First-principles data

| compound | symmetry | theory | result | measured |
|---|---|---|---|---|
| Cr2SrSe4 | Imma | r²SCAN | volume 24.0 Å3/atom | - |
| antifluorite Mg2Ge | - | r²SCAN | shear modulus μ 50 GPa; elastic modulus 115 GPa | shear modulus = 46.8 GPa (Voigt average from measured stiffnesses) |
| Ga2H3P3O9 | P1 | PBE | density 2.20 g/cm³; decomposition energy (negative if stable) 42 meV per atom; cohesive energy Ec 4.62 eV atom⁻¹ | - |
| TaSiICl7 | Pm | r²SCAN+rVV10 | enthalpy of formation -1.41 eV atom⁻¹ | - |
| Ba3C2Te2 | P-3m1 | HSE06 | calculated minimum direct energy gap 2.81 eV | - |
| FeZn3 | I4/mmm | r²SCAN | volume 13.2 Å3/atom | - |
| NbBr2Cl2 | Immm | HSE06 | calculated Eg 2.04 eV | - |
| half-Heusler SnPtMg | - | PBE | enthalpy of formation -0.67 eV atom⁻¹ | - |
| InAu4PtY2 | R3m | r²SCAN | B0 99 GPa | - |
| chalcopyrite CdGeP2 | I-42d | HSE06 | magnetic moment per atom 0.00 Bohr magnetons per atom | - |
| AuMn3N | Pm-3m | r²SCAN | B0 152 GPa | - |
| MoNiNaF6 | P321 | r²SCAN+U | density 4.15 g/cm³; decomposition energy (negative if stable) 9 meV per atom | - |
| MgSe2I | P2 | HSE06 | calculated minimum direct energy gap 2.29 eV | - |
| Cu3Au-type InZr3 | - | PBE | magnetic moment per atom 0.00 Bohr magnetons per atom | - |
| AgBa2TeO6 | I4/m | r²SCAN | maximum local moment m_max 0.40 μB; μ_0M_s 0.00 T | - |
| Co2Np | R3m | r²SCAN | density 13.21 g/cm³; decomposition energy (negative if stable) 2 meV per atom; cohesive energy Ec 4.66 eV atom⁻¹; density of states at the Fermi energy 1.23 per eV per atom | - |